1. rhombohedral InBi₂Se₄ in R3̄m, rhombohedral: PBEsol + SOC phonon energy below which half of the resistivity at 77 K lies 7.1 meV
2. orthorhombic Pd₂Nb in Immm, orthorhombic, inner-shell 3d electrons of Nb atoms, reference: niobium, in space group 229: DFT-r2SCAN binding energy from the Fermi level 203.44 eV, binding energy shift 1.14 eV, initial state part of the shift 1.26 eV, screening part of the shift -0.12 eV
3. orthorhombic GaEr₃S₆ in Cmc2₁, orthorhombic: DFT-r2SCAN rms displacement at 298 K (S, a) 0.088 Å, rms displacement at 298 K (S, b) 0.090 Å, rms displacement at 298 K (S, c) 0.088 Å
4. tetragonal MnPr₂BaS₅ in I4/mcm, tetragonal: DFT-r2SCAN highest mode slope 7.6 cm-1/GPa, highest mode Gruneisen parameter 1.22, least Gruneisen parameter of modes from 50 cm-1 0.48, bulk modulus 62 GPa
5. tetragonal GdLiCl₄ in I4₁/a, tetragonal: DFT-r2SCAN rms displacement along one axis at 298 K (Li) 0.155 Å, rms displacement along one axis at 298 K (Gd) 0.108 Å, rms displacement along one axis at 298 K (Cl) 0.135 Å
6. rhombohedral NiCr₃S₆O₂₄ in R3, rhombohedral: r²SCAN+U rms displacement at 298 K (O, c) 0.117 Å, rms displacement at 298 K (O, perpendicular to c) 0.107 Å
7. monoclinic SnMgLa₂O₆ in P2₁/c, monoclinic: DFT-r2SCAN highest polar longitudinal frequency 652 cm-1
8. cubic TiNi₂O₄ in Fd3̄m, cubic: r²SCAN+U rms displacement along one axis at 0 K (Ni) 0.038 Å, rms displacement along one axis at 0 K (Ti) 0.037 Å, rms displacement along one axis at 0 K (O) 0.054 Å
9. monoclinic TeSe₄ in Cc, monoclinic: r²SCAN and r²SCAN+rVV10 refractive indices for light polarised (at θ = 62° from z and φ = 0° from x) 2.754, refractive indices for light polarised (along b) 3.199, refractive indices for light polarised (along c) 3.841
10. orthorhombic Sc₂Te₃ in Fddd, orthorhombic: HSE06 + SOC undoped Seebeck coefficient (300 K) 47 μV/K, undoped Seebeck coefficient (600 K) 12 μV/K, undoped Seebeck coefficient (900 K) 2 μV/K
11. triclinic BaS₂O₇ in P1̄, triclinic: DFT-r2SCAN highest phonon frequency 1352 cm-1, highest longitudinal phonon frequency at gamma 1347 cm-1
12. cubic PbRbF₃: DFT-r2SCAN (remark: has imaginary modes; without LO-TO splitting) highest zone-center phonon frequency 183 cm⁻¹